Task: estimate the DD-PBE0 on HSE06 geometries result for Ti on Si's site next to interstitial N in 4H-SiC (space group P63mc) (4H polytype, charge 0, spin 1/2, on the quasi-cubic site of Si, about Cs symmetry, nucleus: C with 1 N at 1.34 Å, 2 Si at 1.85 Å and 1 Ti at 2.05 Å, 1.34 Å from the atom with the most spin).
Answer: isotropic ¹³C hyperfine coupling a -14.3 MHz, axial ¹³C hyperfine coupling b (A∥ = a + 2b) 16.1 MHz and net spin on the atom (in its Voronoi cell) 0.146 electrons

Task: estimate the rev-vdW-DF2 result for CHCCCHCO* dissociation into CHCCCH* and CO* on Ir(100) (remark: not checked against measurements).
Answer: reaction energy (each species adsorbed separately) -1.22 eV

Task: estimate the PW6B95-D3(BJ)//ωB97X-D3(BJ) result for the reaction of MoO(NH2)Cl3 with NH3 to form MoO(NH2)2Cl2 and HCl in the gas phase (remark: the same calculation in ωB97M-V missed its lab check on transition metals' reaction enthalpies).
Answer: reaction enthalpy at 298 K 19.6 kJ/mol

Task: estimate the r²SCAN result for an O atom (bonded to 2 In and 1 Zn at 1.86 to 2.09 Å) in amorphous In-Zn-O with In:Zn = 2:1 (defect-free, quenched sample 7) (remark: such values missed their lab check; a learned potential made the glass).
Answer: quadrupole coupling C_Q of ¹⁷O 4.71 MHz and field-gradient asymmetry η 0.20

Q: What does RPBE ΔSCF on r2SCAN+rVV10 geometries give for a surface Ta atom (bonded to 5 N, and to Ga of the adsorbate; 0.7 Å below the adsorbate-free surface's top heavy atom) beside reacted GaCl3 (split into Cl2Ga (on Ta) and Cl (on Ta)) on bare, distorted (100) surface of cubic TaN (coverage 0.65 per nm²) (remark: its lab check passed, but had no case like this; the thin slab distorts; the surface is metastable, as it has a lower form; the slab is probably too thin, so it may be 0.4 eV off; other products may be lower)?
A: The core-level Ta 4f7/2 binding-energy shift (relative to the substrate's own line) is -0.38 eV.

Task: estimate the r2SCAN on HSE06 geometries result for C_O-Sr_Hf in ordered Hf0.5Zr0.5O2 (space group Pc) (polar orthorhombic phase, Hf and Zr in alternate (001) planes, charge +1, spin 1/2, on the O site with 2 Hf and 2 Zr at a mean 2.19 Å, about C1 symmetry, nucleus: Zr with 6 O at 2.03 to 2.31 Å and 1 C at 2.28 Å, 2.28 Å from the atom with the most spin) (remark: this charge is never the stable one; the isotropic part lacks core polarization; in a test radical the isotropic part was over 25% off the all-electron value).
Answer: axial ⁹¹Zr hyperfine coupling b (A∥ = a + 2b) -11.8 MHz

Task: estimate the rev-vdW-DF2 result for the band of the antisymmetric Ge-H stretch of GeH3 bonded to Ge (2 modes per cell) at the reacting site after the step Ge2H6(g) → GeH3* + GeH3* (at two bonded surface atoms (bare Ge and bare Ge)) on (110)-oriented silicon with hydrogen surface termination outside the reaction site (1.3 nm² cell) (remark: the product may have lower forms).
Answer: harmonic wavenumber (intensity-weighted mean) 2054 cm-1

Task: estimate the binary-encounter-Bethe (BEB) theory on G0W0 levels//ωB97X-D3(BJ) result for gaseous TeMe(OtBu) (name: (tert-butoxo)(methyl)tellurium) (remark: not checked against measurements).
Answer: total electron-impact ionization cross section at 8 eV 0.0915 Å², total electron-impact ionization cross section at 10 eV 0.817 Å², total electron-impact ionization cross section at 12 eV 1.82 Å², total electron-impact ionization cross section at 15 eV 4.15 Å², total electron-impact ionization cross section at 20 eV 9.16 Å² and total electron-impact ionization cross section at 30 eV 16.1 Å²

Task: estimate the r2SCAN+rVV10 on rescaled r2SCAN geometries result for P_i in AlOs (space group Pm-3m) (most stable site, P next to 2 Al and 4 Os, P taken from P2 gas) (remark: not checked against measurements).
Answer: solution energy (without zero-point energy) 2.60 eV and solution energy (with zero-point energy from r2SCAN) 2.67 eV

Task: estimate the binary-encounter-Bethe (BEB) theory on Hartree-Fock orbitals with an ωB97M-V threshold result for gaseous As(SMe)3 (name: tris(methanethiolato)arsine) (remark: not checked against measurements).
Answer: electron-impact ionization rate coefficient (Maxwellian electrons, kT = 2 eV) 1e-15 m³/s, electron-impact ionization rate coefficient (Maxwellian electrons, kT = 3 eV) 7.1e-15 m³/s, electron-impact ionization rate coefficient (Maxwellian electrons, kT = 5 eV) 4e-14 m³/s and electron-impact ionization rate coefficient (Maxwellian electrons, kT = 10 eV) 1.8e-13 m³/s

Q: What does HSE06-D3(BJ) give for the band of the symmetric N-H stretch of weakly hydrogen-bonded NH2 bonded to Si (2 modes per cell) at the reacting site after the step N-H* + HfCl4 → N-HfCl3* + HCl on SiO2(101) (α-cristobalite, 4.9 NH2/nm²) (1.6 nm² cell) (remark: not checked against measurements; one of several forms of this termination; the product may have lower forms)?
A: The infrared intensity (per cell, field normal to the surface) is 8.9 km/mol.

Task: estimate the HSE06 on r2SCAN geometries result for an O atom (bonded to 3 Ga; 2.66 Å from the defect) at interstitial H (charge -1; as H on metal; nearest metals In at 1.8 Å, Ga at 2.2 Å, Ga at 2.5 Å, Ga at 2.7 Å and In at 2.8 Å) in In-Ga-Zn oxide (amorphous, 1:4:1 metal atomic ratio) (remark: such values missed their lab check; a learned potential made the glass; usually not the lowest form at this charge; includes a lasting rearrangement of the glass).
Answer: quadrupole coupling C_Q of ¹⁷O 5.21 MHz

Task: estimate the DD-PBE0 on HSE06 geometries result for Na on Sr's site next to Na on Sr's site in tetragonal SrTiO3 (space group I4/mcm) (charge -1, spin 1/2, about C1 symmetry, nucleus: Sr with 12 O at 2.63 to 2.92 Å, 2.92 Å from the atom with the most spin) (remark: this charge is never the stable one; some of the distortion may be the host's own).
Answer: quadrupole coupling eQVzz/h of ⁸⁷Sr 8.05 MHz and net spin on the atom (in its Voronoi cell) -0.003 electrons

Q: What does r2SCAN ΔSCF on r2SCAN+rVV10 geometries give for a C atom (in C11H22HfN3; bonded to 3 H and N; one of 6 alike) of reacted HfCp(NMe2)3 (split into C11H22HfN3 (on N and Si) and H (on N)) on β-Si3N4 (0001) surface without adsorbates (coverage 0.67 per nm²) (remark: not checked against measurements; the surface is metastable, as it has a lower form; other products may be lower)?
A: The core-level C 1s binding-energy shift (relative to C bonded to 3 H and N in gaseous HfCp(NMe2)3) is 0.21 eV, the initial-state part of the C 1s shift (relative to C bonded to 3 H and N in gaseous HfCp(NMe2)3) is 1.31 eV and the final-state (screening) part of the C 1s shift (relative to C bonded to 3 H and N in gaseous HfCp(NMe2)3) is -1.10 eV.

Q: What does r2SCAN+rVV10 + spin-orbit coupling give for OH on Se's site in free-standing monolayer SnSe (puckered) (remark: one charge is never the lowest in HSE06 (negative U); such values missed their lab check)?
A: The transition level above valence band (+1/0) is 0.93 eV, the transition level below conduction band (+1/0) is 0.37 eV, the transition level relative to the vacuum level (+1/0) is -3.71 eV, the transition level above valence band (0/-1) is 0.78 eV, the transition level below conduction band (0/-1) is 0.52 eV and the transition level relative to the vacuum level (0/-1) is -3.86 eV.

Task: estimate the harmonic transition-state theory on optB88-vdW//rev-vdW-DF2 result for the reaction Ta(CH3)3Cl2* → Ta(CH3)2Cl2* + CH3* on Si-terminated TaSi2(10-12) precovered with 13.8 H per nm² (1.53 nm² cell) (remark: the same calculation in rev-vdW-DF2 missed its lab check on clean surfaces' barriers; the surface itself rearranges; may be too fast, as any rise to the separated fragments isn't counted).
Answer: log10 of the forward rate constant in s⁻¹ (200 °C) 0.5, log10 of the forward rate constant in s⁻¹ (300 °C) 2.4, log10 of the forward rate constant in s⁻¹ (400 °C) 3.7 and log10 of the reaction probability per collision from the gas (300 °C, if the layer doesn't block it) -9.1